Calculated properties

Calculations on GaIn4As3Sb2(010) (#8) (film thickness 6.6 Å) with SOGGA (remark: doubtful: it includes the strain energy of another functional's geometry) yield a surface energy of 0.5 J/m².
Calculations on the (100) surface of lithium metazirconate (Li2ZrO3) (#65) (film thickness 8.4 Å) with GGA-PBEsol yield an ionization potential of 5.7 eV.
With HSE, we obtain for Y3Pd2Zn (P4/mmm) a density of states within about 0.4 eV of the Fermi level of 0.554 states/eV per atom.
With r²SCAN, we obtain for Cu3Ni3Ti2(10-10) (#155) (film thickness 9.8 Å) a density of states within about 0.2 eV of the Fermi level of 0.632 states/eV per atom.
Calculations on NbGeAs(100) (#129) (film thickness 5.3 Å) with r²SCAN yield a surface energy of 1.7 J/m².
With MS-PBEl, we obtain for Hg3S2Te(010) (#9) (film thickness 6.5 Å) an ionization potential of 5.3 eV.
Calculations on Ni6Rh3Co3Zr4 (#69) with PET-OMat-S (machine-learned potential) yield a bulk modulus of 175 GPa.
With GGA-PBEsol, we obtain for the (11-20) surface of TiWN2 (P3m1) (6.1 Å film) a surface energy of 1.6 J/m².